{"compound": "Ta2Ga3Al3", "space_group": "P-4m2", "method": "r²SCAN", "elastic constant (C11) [GPa]": 270, "elastic constant (C12) [GPa]": 116, "elastic constant (C13) [GPa]": 59.1, "elastic constant (C33) [GPa]": 301, "elastic constant (C44) [GPa]": 102, "elastic constant (C66) [GPa]": 145}